Simulation summary

[r2SCAN+rVV10] orthorhombic Pd3Ta2Te5 in Pnma: shear modulus = 23 GPa, Young's modulus = 58 GPa